Ti3Fe2Ru (P4/mmm, no. 123)
functional: DFT (r2SCAN)
absorptive part of the interband relative permittivity at 3 eV: 29
absorptive part of the interband relative permittivity at 5 eV: 13

CaInGaO4 (Cmcm, no. 63)
functional: DFT (r2SCAN)
5s orbital population per In atom (occupied states): 0.6
barycentre of the filled part of the In 5s band referenced to the valence band edge Ev: -4.42 eV
5p orbital population per In atom (occupied states): 0.7
barycentre of the filled part of the In 5p band referenced to the valence band edge Ev: -2.61 eV
4s orbital population per Ga atom (occupied states): 0.5
barycentre of the filled part of the Ga 4s band referenced to the valence band edge Ev: -4.98 eV

Nb6RhZn (I4/mmm)
functional: DFT (r2SCAN)
CIELAB lightness L*: 83
CIELAB red-green coordinate a*: -1
CIE b*: 2
colour coordinate C* (CIELAB): 2

Ag8Au2Sn (C2/m)
functional: DFT (r2SCAN)
absorptive part of the interband relative permittivity at 0.5 eV: 118
absorptive part of the interband relative permittivity at 0.75 eV: 61
absorptive part of the interband relative permittivity at 1 eV: 37
absorptive part of the interband relative permittivity at 1.25 eV: 23
absorptive part of the interband relative permittivity at 1.5 eV: 14
absorptive part of the interband relative permittivity at 2 eV: 7.5

Sc2CuZn5 (Cmcm)
functional: DFT (r2SCAN)
unscreened Drude ħω_p: 4.03 eV
lowest principal unscreened plasma frequency: 3.31 eV
lowest plasmon energy: 13.06 eV
localized surface plasmon resonance quality factor −ε1/ε2 at 633 nm: 0.91
solar energy absorption of an opaque layer: 33 %
visible light transmittance of a 10 nm film: 39 %

LiSb3O8 (P21/c)
functional: DFT (r2SCAN)
calculated min. direct gap (incl. SOC): 1.97 eV

NaBa2PuO6 (Fm-3m, no. 225)
functional: DFT (r2SCAN)
mean atomic volume: 15.5 Å^3/atom

La2RhIrAs2O2 (P-4m2, no. 115)
functional: DFT (r2SCAN)
reflectivity at 450 nm: 37 %
reflectivity at 550 nm: 38 %
reflectivity at 633 nm: 31 %
reflectivity at 650 nm: 30 %